DFT results

InGaZnO4 with an amorphous structure, Ga atom (bonded to 5 O at 1.87 to 1.99 Å), melt-quench model no. 2, without defects by DFT-r2SCAN (remark: such values missed their lab check; a learned potential made the glass) => ⁷¹Ga NMR quadrupolar coupling parameter C_Q 10.5 MHz, asymmetry ηQ of the quadrupole coupling tensor 0.75